Computed values

At the r²SCAN level, ordered Sr0.5Ca0.5Si2 (space group I-4m2) shows a wavelength (dip in reflectance) of 490 nm and a reflectance (dip in reflectance) of 37 %. At the r²SCAN level, Fe4P12Sc (space group Im-3) shows a wavelength (dip in reflectance) of 610 nm and a reflectance (dip in reflectance) of 43 %. According to r²SCAN, CaPd6Ti (space group P4/mmm) has a wavelength (dip in reflectance) of 480 nm and a reflectance (dip in reflectance) of 53 %. According to r²SCAN, HfPt6Al (space group P4/mmm) has a wavelength (dip in reflectance) of 520 nm and a reflectance (dip in reflectance) of 54 %. At the r²SCAN level, Au2LaSi2 (space group I4/mmm) shows a wavelength (dip in reflectance) of 730 nm and a reflectance (dip in reflectance) of 47 %. At the r²SCAN level, TmFe2Si2 (space group I4/mmm) shows a wavelength (dip in reflectance) of 430 nm and a reflectance (dip in reflectance) of 39 %. At the r2SCAN+rVV10 level, Pa6P2Te3S (space group C2/m) shows a wavelength (dip in reflectance) of 520 nm and a reflectance (dip in reflectance) of 29 %. According to r²SCAN, Pt3Y4Zn (space group Imm2) has a wavelength (dip in reflectance) of 480 nm and a reflectance (dip in reflectance) of 42 %.